DD-PBE0 on HSE06 geometries run on bixbyite Y₂O₃, pair made of the yttrium vacancy and a substitutional fluorine impurity at the oxygen site, charge -1, spin 1/2, on the Y site with 6 O at a mean 2.28 Å, about C1 symmetry, nucleus: Y with 6 O at 2.21 to 2.37 Å, 2.28 Å from the atom with the most spin (remark: this charge is never the stable one; the isotropic part lacks core polarization) finished: isotropic ⁸⁹Y hyperfine coupling a = 7.64 MHz, axial ⁸⁹Y hyperfine coupling b (A∥ = a + 2b) = -0.17 MHz
DD-PBE0 on HSE06 geometries run on ZrSiO4 in I41/amd, Y on Zr's site next to a vacancy of O, charge 0, spin 1/2, about Cs symmetry, nucleus: Y with 7 O at 2.17 to 2.37 Å, part of the defect, 3.7 Å from the atom with the most spin (remark: this charge is never the stable one; the isotropic part lacks core polarization) finished: isotropic ⁸⁹Y hyperfine coupling a = -9.64 MHz, axial ⁸⁹Y hyperfine coupling b (A∥ = a + 2b) = -2.20 MHz
DFT-HSE06 run on orthorhombic HfO₂ in #29, pair made of a substitutional yttrium impurity at the hafnium site and a substitutional silicon impurity at the hafnium site, charge 0, spin 1/2, about C1 symmetry, nucleus: Y with 8 O at 2.21 to 2.81 Å, part of the defect, 4.44 Å from the atom with the most spin (remark: a lower, rearranged state exists; the electron may be partly the host's own; the isotropic part lacks core polarization) finished: isotropic ⁸⁹Y hyperfine coupling a = 0.12 MHz, axial ⁸⁹Y hyperfine coupling b (A∥ = a + 2b) = 0.03 MHz
r2SCAN on HSE06 geometries run on HfSiO4 in I41/amd, Y on Hf's site next to interstitial H, charge +1, spin 1/2, about C1 symmetry, nucleus: Y with 8 O at 2.14 to 2.63 Å and 1 H at 2.62 Å, part of the defect, 2.63 Å from the atom with the most spin (remark: the isotropic part lacks core polarization) finished: isotropic ⁸⁹Y hyperfine coupling a = 2.62 MHz, axial ⁸⁹Y hyperfine coupling b (A∥ = a + 2b) = -1.03 MHz
DD-PBE0 on HSE06 geometries run on monoclinic ZrO2 in P21/c, Cl on O's site next to Y on Zr's site, charge +1, spin 1/2, on the O site with 3 Zr at a mean 2.09 Å, about C1 symmetry, nucleus: Y with 6 O at 2.17 to 2.36 Å and 1 Cl at 2.74 Å, part of the defect, 3.76 Å from the atom with the most spin (remark: this charge is never the stable one; the isotropic part lacks core polarization) finished: isotropic ⁸⁹Y hyperfine coupling a = 0.31 MHz, axial ⁸⁹Y hyperfine coupling b (A∥ = a + 2b) = -0.05 MHz
DD-PBE0 on HSE06 geometries run on A-La₂O₃, pair made of an oxygen self-interstitial and a substitutional yttrium impurity at the lanthanum site, charge -1, spin 1/2, about Cs symmetry, nucleus: Y with 7 O at 2.17 to 3.03 Å, part of the defect, 2.17 Å from the atom with the most spin (remark: this charge is never the stable one; the isotropic part lacks core polarization) finished: isotropic ⁸⁹Y hyperfine coupling a = 1.74 MHz, axial ⁸⁹Y hyperfine coupling b (A∥ = a + 2b) = -0.88 MHz
DFT-HSE06 run on anatase TiO2 in I41/amd, Y on Ti's site next to Y on Ti's site, charge -1, spin 1/2, about C1 symmetry, nucleus: Y with 6 O at 2.09 to 2.37 Å, part of the defect, 2.37 Å from the atom with the most spin (remark: the isotropic part lacks core polarization) finished: isotropic ⁸⁹Y hyperfine coupling a = 4.12 MHz, axial ⁸⁹Y hyperfine coupling b (A∥ = a + 2b) = -0.40 MHz
PBEsol on HSE06 geometries run on α-Al₂O₃ in #167, pair made of a substitutional yttrium impurity at the aluminum site and a substitutional magnesium impurity at the aluminum site, charge +1, spin 1, about C1 symmetry, nucleus: Y with 8 O at 2.07 to 3.04 Å, part of the defect, 3.11 Å from the atom with the most spin (remark: the isotropic part lacks core polarization) finished: isotropic ⁸⁹Y hyperfine coupling a = -6.44 MHz, axial ⁸⁹Y hyperfine coupling b (A∥ = a + 2b) = -2.86 MHz